First-principles data

1. amorphous LaAlO3, one Kr atom, at one cell's bottleneck, in a ring of 1 Al, 4 La and 5 O atoms, centred 1.32 Å from the nearest atom of the undisturbed glass, closest contact Kr to O 2.73 Å: r²SCAN+rVV10 (remark: a learned potential made the glass; bonds of the glass change; a lower path may be missing) length of the hop over the barrier 1.8 Å, largest net move of an atom of the glass in the hop over the barrier 2.5 Å, barrier of that single hop from its shallower side (at coarser settings) 0.70 eV, barrier of that single hop from its deeper side (at coarser settings) 1.65 eV